First-principles data

According to transition-state theory on r2SCAN+rVV10 (no better than guessing on published processes), the initial uptake of tetrakis(tert-butoxo)hafnium with no inhibitor on bare Cu(111) versus amorphous Si2N2O with 1.7 NH2, 3.4 OH and 3.4 NH per nm² (precursor at 10 Pa) (remark: this method missed its lab check on sticking probabilities; first steps on ideal surfaces, not a film's selectivity; one patch of a glass that a learned potential made; the limits are for a further step that takes 1 s or no time; the slab has a lower form; this approach missed its lab check on selectivity) has a log10 uptake-rate ratio, Cu(111) over Si₂N₂O, at 350 °C (lower bound) of -1.8 and an upper limit of log10(R_Cu(111)/R_Si₂N₂O) for uptake at 350 °C of 1.9.